DFT results

* Na4Al3Ge3O12Cl (space group P-43n): r²SCAN me* (DOS) 0.48 m₀, conduction band effective density of states Nc at 300 K 8.4e+18 cm⁻³, E_CB2 − E_CB1 1.73 eV, hole mass 30 m₀, hole DOS effective mass 26 m₀, hole effective density of states (Nv) at 300 K 3.3e+21 cm⁻³
* YBCO6.5 (space group Fmmm, no. 69): r²SCAN me* (DOS) 1.5 m₀, conduction band effective density of states Nc at 300 K 4.4e+19 cm⁻³, energy separation to the next conduction band of the same spin 0.00 eV, hole mass 0.66 m₀, hole DOS effective mass 2.8 m₀, hole effective density of states (Nv) at 300 K 1.2e+20 cm⁻³